Simulation summary

According to DFT-PBEsol, C14 Fe2Hf in #194 has a V/N of 13.5 Å^3/atom.